With r2SCAN, we obtain for monoclinic potassium cyanide (Cc, monoclinic) (pressure: 0.5 GPa) a median photon energy hν for optical transitions of 10.56 eV.

Calculations on monoclinic Sn<sub>8</sub>PdAgLa<sub>4</sub> (Cm, monoclinic) with r2SCAN yield an enthalpy of formation of -0.73 eV atom⁻¹.

With PBEsol0, we obtain for orthorhombic Al<sub>3</sub>Ga<sub>2</sub>Sc<sub>3</sub>P<sub>8</sub> (Cmm2, orthorhombic) a calculated direct gap E<sub>g</sub>,dir of 2.318 eV.

With PBEsol, we obtain for MgZn5S3Te3 (P3m1) (-0.75% uniaxial strain along [11-20]) a hole eff. mass (directional harmonic avg.) of 0.248 m_e, a strain energy of 0.343 meV atom⁻¹ and an axial stress under uniaxial loading (tensile positive) of -0.524 GPa.